Task: estimate the RPBE//r2SCAN+rVV10 result for the reaction Sn (adatom) + Ga (top layer) → Sn (top layer) + Ga (adatom) (incorporation of an adatom) on clean (110)-oriented GaSb surface (cell cross-section 1.58 nm² parallel to the surface) (remark: not checked against measurements).
Answer: E_inc (negative = favorable) -0.14 eV

Task: estimate the optB88-vdW//rev-vdW-DF2 result for the reaction SiN(CH3)2* → N(CH3)2* + Si* on Sc/Si-terminated ScSi(010) (axes c < a < b) (remark: not checked against measurements).
Answer: reaction energy with each species adsorbed separately -0.50 eV

Q: What does r2SCAN+rVV10//rev-vdW-DF2 give for CH3CHCH on the (001) face of Al/Cu-terminated η2-CuAl in the b < c < a setting (remark: the same calculation in rev-vdW-DF2 missed its lab check)?
A: The formation energy with CH4(g) and H2(g) as reference states is 2.85 eV.

Q: What does binary-encounter-Bethe (BEB) theory on G0W0 levels//ωB97X-D3(BJ) give for gaseous SiH(NsBu2) (name: (di-sec-butylamido)hydridosilicon) (remark: this method missed its lab check)?
A: The peak electron-impact total ionization cross section (TICS) is 29.8 Å².

Task: estimate the PBEsol on r2SCAN geometries result for Mn diffusing by the vacancy mechanism in trinickel silicide (Ni3Si) [Pm-3m, cubic] (substitutional on the Ni site, paired with V_Ni) (remark: not checked against measurements; an upper bound; activation energies built on it missed their lab check).
Answer: activation energy for migration in three dimensions 1.13 eV and energy of the highest solute–vacancy exchange transition state above the lowest-energy solute–vacancy pair 0.80 eV

Q: What does PBEsol on HSE06 geometries give for Hf_Zr–O_i in monoclinic zirconia (charge -1, spin 1/2, about C1 symmetry, nucleus: Zr with 8 O at 2.07 to 2.36 Å, 2.21 Å from the atom with the most spin) (remark: this charge is never the stable one; the isotropic part lacks core polarization)?
A: The ⁹¹Zr anisotropic hyperfine coupling constant b (A∥ = a + 2b) is 0.32 MHz.

Task: estimate the LC-ωPBE-D3(BJ)/SMD//B3LYP-D4 result for the aqueous cleavage of the Si-Si bond of SiH(OSiH3)2-SiH3 (a cluster model of silicon's native oxide) by OH⁻ with N(CH3)4⁺ (3 more waters included explicitly, 1 mol dm⁻³ etchant with its components already associated, proceeds associatively) (remark: this method missed its lab check).
Answer: ΔGRC relative to isolated reactants (T = 25 °C) 26.8 kJ mol⁻¹, ΔG‡(TS1) vs. separated reactants (Si–O formation + H transfer, 25 °C) 31.4 kJ mol⁻¹, ΔG for forming the first intermediate, an adduct, from the separate reactants at 25 °C -8.3 kJ mol⁻¹, Gibbs free energy of TS2 (Si–Si bond cleavage) relative to the separated reactants at 25 °C 18.9 kJ mol⁻¹, G(INT2) − G(separated reactants) at 25 °C (bond broken, new group on the center) -7.2 kJ mol⁻¹ and relative Gibbs energy of the third transition state (hydrogen transfer, 25 °C, separated reactants = 0) -9.2 kJ mol⁻¹

Task: estimate the DFT-r2SCAN result for In_Ga–Ga_i in β-gallium oxide (charge +3, on the Ga site with 4 O at 1.84 to 1.87 Å and the Ga site with 6 O at 1.94 to 2.07 Å, atom: Ga with 4 O at 1.75 to 1.90 Å, part of the defect).
Answer: ground-state Bader charge of Ga 1.85 e

Q: What does LAK on r2SCAN geometries give for a Ga atom (bonded to 6 O; to 5 O without the defect; 2.40 Å from the defect) at interstitial H (charge +1; as a hydroxyl; nearest metals Ga at 2.4 Å, Zn at 2.4 Å, Zn at 2.7 Å, In at 3.0 Å and In at 3.2 Å) in amorphous In-Ga-Zn-O (In:Ga:Zn = 3:1:1) (remark: such values missed their lab check; a learned potential made the glass)?
A: The nuclear quadrupole coupling constant C_Q of ⁷¹Ga is -7.5 MHz.

Task: estimate the r2SCAN ΔSCF on r2SCAN+rVV10 geometries result for a B atom (in BHO; bonded to O, and to 2 O of the surface) of the adsorbed product of the step O-H* + O-B(OH)2* → (O)2B(OH)* + H2O (earlier: BCl3 binds at O-H and loses Cl as HCl, then H2O replaces the grafted group's Cl with OH, releasing HCl (twice)) on amorphous SiO2 with 4.1 OH per nm² (coverage 0.69 per nm²) (remark: not checked against measurements; one small patch, and a learned potential made the glass; the surface is metastable, as it has a lower form; the product may have lower forms).
Answer: EB(B 1s) − EB(B 1s of B bonded to 3 Cl in gas-phase BCl3) -0.79 eV, ΔBE_initial(B 1s) vs. B bonded to 3 Cl in BCl3(g) -1.09 eV and final-state contribution to the B 1s core-level shift relative to B bonded to 3 Cl in gas-phase BCl3 0.30 eV

Task: estimate the G0W0@ωB97X-D3(BJ)//ωB97X-D3(BJ) result for gaseous Mo(cod) (name: (1,5-cyclooctadiene)molybdenum) (remark: not checked against measurements).
Answer: binding energy of the occupied level numbered 7 from the HOMO, degenerate sets counted once 8.9 eV, binding energy of the occupied level numbered 8 from the HOMO, degenerate sets counted once 10.8 eV, binding energy of the occupied level numbered 9 from the HOMO, degenerate sets counted once 11.6 eV, binding energy of the occupied level numbered 10 from the HOMO, degenerate sets counted once 11.8 eV, binding energy of the occupied level numbered 11 from the HOMO, degenerate sets counted once 12.1 eV and binding energy of the occupied level numbered 12 from the HOMO, degenerate sets counted once 13.0 eV

Task: estimate the DFT-r2SCAN result for an O atom (bonded to 3 In; to 3 In and 1 Zn without the defect; 3.31 Å from the defect) at interstitial H (charge -1; as H on metal; nearest metals Zn at 1.6 Å, In at 2.1 Å, In at 2.6 Å, In at 3.0 Å and In at 3.4 Å) in amorphous In-Ga-Zn-O (In:Ga:Zn = 2:1:2) (remark: not checked against measurements; a learned potential made the glass; usually not the lowest form at this charge; without the cell's charged background, about 0.2 eV higher per unit of positive charge; with the core hole its sign may differ).
Answer: O 1s binding energy shift in the initial-state approximation, relative to the O mean in the pristine film -0.28 eV and initial-state contribution to the O 1s binding energy shift, referenced to the same atom with no defect present -0.03 eV

Q: What does LAK on r2SCAN geometries give for an O atom (bonded to 2 In and 2 Zn; 2.94 Å from the defect) at an O vacancy holding two H (charge +2; as one H on metal and a hydroxyl; the missing O was bonded to 3 In; nearest metals In at 1.9 Å, In at 2.3 Å, In at 2.7 Å, Zn at 3.3 Å and Zn at 3.4 Å) in a-In-Zn-O (cation ratio In:Zn = 1:1) (remark: such values missed their lab check; a learned potential made the glass; includes a lasting rearrangement of the glass)?
A: The electric quadrupole coupling constant C_Q of the O-17 nucleus is 2.03 MHz.

Q: What does rev-vdW-DF2//r2SCAN+rVV10 give for the removal of one surface atom as InBr3(g) on initially bare amorphous InGaZnO4, after adsorbing 7.7 HBr per nm² (1.16 nm² cell) (remark: not checked against measurements; a rebuilt layer, which a real surface needn't reach; an upper bound; one patch of a glass that a learned potential made)?
A: The removal energy of the most easily removed site found, with surface species providing any ligands is 2.16 eV.

Task: estimate the rev-vdW-DF2 result for SiH3N(CH3)2 on the Si-terminated (112) surface of tetragonal WSi2 bearing 4.0 N(CH3)2 species per nm² (1.24 nm² of surface per periodic cell) (remark: this method missed its lab check on clean surfaces).
Answer: binding energy to the surface (negative if bound) -0.38 eV

Q: What does r2SCAN ΔSCF give for As_Si–Ga_Si in 4H-silicon carbide (4H polytype, charge 0, on the Si site with 4 C at 1.88 to 1.89 Å and the Si site with 4 C at 1.89 to 1.90 Å, atom: Ga with 4 C at 1.99 to 2.01 Å, part of the defect) (remark: such values missed their lab check, which had only other elements)?
A: The Ga 2p BE shift referenced to the gallium-on-silicon defect with charge -1 is 0.44 eV, the Ga 2p BE shift due to initial-state effects, relative to the Ga-on-Si defect at q = -1 is 0.44 eV and the core-hole screening contribution to the Ga 2p binding-energy shift with respect to substitutional Ga_Si with charge -1 is 0.00 eV.